Calculated properties

RPBE//r2SCAN+rVV10 predicts that the reaction O-H* + BCl3 → O-BCl2* + HCl (first ligand exchange) on amorphous SiO2 with 4.1 OH per nm² (1.45 nm² cell) (remark: not checked against measurements; one patch of a glass that a learned potential made) has an adsorption energy before reaction (negative if bound) of 0.06 eV, an E(separated products) − E(separated reactants) of -0.20 eV, a best-site reaction energy including product desorption, from separated reactants to separated products (best of the sites found) of -0.26 eV, a reaction energy ΔE, separated reactants → adsorbed products (before desorption) of -0.17 eV and an energy required to desorb the gaseous product of -0.03 eV. r2SCAN with half a core hole predicts that an O atom (neighbours Zn at 1.88 Å (which has 2 O), Zn at 1.89 Å (4 O), In at 2.14 Å (5 O); 3.3 Å from the defect) at an O vacancy (charge 0; the missing O was bonded to 2 In, 1 Ga and 1 Zn; nearest metals Zn at 1.5 Å, Ga at 1.6 Å, In at 2.3 Å, In at 2.6 Å and Zn at 3.8 Å) in low-density non-crystalline InGaZnO4 (mass density 5.53 g/cm³) (remark: such values missed their lab check; a learned potential made the glass) has an O K-edge onset energy relative to that of the same atom in the defect-free cell of -0.27 eV and a defect-induced shift of the same atom's O K-edge absorption centroid of -0.07 eV. optB88-vdW//r2SCAN+rVV10 predicts that the reaction BuNH2* → BuNH2 at a full inhibitor layer of butylamine (bound by BuNH2 + OH* → C4H10N* + H2O; 3.6 per nm²) on non-crystalline Al2O3 with 7.2 surface OH groups per square nanometer (slab cell with a surface area of 1.11 nm²) (remark: r2SCAN+rVV10 missed its lab check on layers' densities and losses; one patch of a glass that a learned potential made; the gaseous product is hardly bound there; the slab has a lower form) has a reaction energy to the adsorbed products of 1.05 eV. harmonic transition-state theory on RPBE//rev-vdW-DF2 gives the reaction Al(C2H5)2* + TiCl4* → Al(C2H5)2Cl* + TiCl3* on the Al-terminated Al3Ti(110) surface a base-10 logarithm of the per-site forward rate constant in s⁻¹ at 200 °C and unit coverages of 6.0, a base-10 logarithm of the per-site forward rate constant in s⁻¹ at 300 °C and unit coverages of 7.2, a base-10 logarithm of the per-site forward rate constant in s⁻¹ at 400 °C and unit coverages of 8.0 and a log10(k_rev/s⁻¹) at 300 °C, per site at unit coverages of 9.3. LAK on r2SCAN geometries gives an O atom (bonded to 2 Ga and 1 Zn; 3.55 Å from the defect) at an O vacancy (charge +2; the missing O was bonded to 1 Ga and 2 Zn; nearest metals Zn at 2.3 Å, Zn at 2.6 Å, Zn at 2.7 Å, Zn at 2.7 Å and Ga at 3.1 Å) in amorphous Ga-Zn oxide (Ga:Zn = 1:5) (remark: such values missed their lab check; a learned potential made the glass; includes a lasting rearrangement of the glass) a ¹⁷O quadrupolar coupling constant C_Q of 4.89 MHz. HSE06 on r2SCAN geometries predicts that an O atom (bonded to 3 Ga; 3.98 Å from the defect) at interstitial H (charge -1; as a hydroxyl; nearest metals Ga at 2.4 Å, Ga at 2.7 Å, In at 2.7 Å, Ga at 2.9 Å and Ga at 3.6 Å) in amorphous In-Ga oxide (In:Ga = 1:5) (remark: such values missed their lab check; a learned potential made the glass; metals trap two of the electrons, and in HSE06 such forms are almost never as stable as charge +1; includes a lasting rearrangement of the glass) has a ¹⁷O quadrupolar coupling constant C_Q of 5.00 MHz. DD-r2SCAN gives the vacancy–H complex (Vac_B–H_i) in cubic BAs (charge-state-specific ground-state geometry) (remark: not checked against measurements) a relaxation volume of the defect with charge 0 of 3.5 Å^3, a strain derivative of the formation energy in charge state 0 under tensile biaxial strain in the (001) plane of -49 meV/%, a rate of change of the formation energy with uniaxial-stress tensile strain along [110], q = 0, lowest value over orientations of -51 meV/% and a dE_f/dε for uniaxial stress ∥ [110] (ε > 0 in tension, q = 0, max. over orientations) of 3 meV/%. ωB97M-V//ωB97X-D3(BJ) gives gaseous ZrF4 (name: zirconium tetrafluoride) an ionisation energy (vertical) of 15.06 eV.